Computed values

| Crystal | System | Functional | Electron affinity [eV] |
|---|---|---|---|
| Zr3S4Se2 | sheet | DFT (PBEsol) | 5.29 |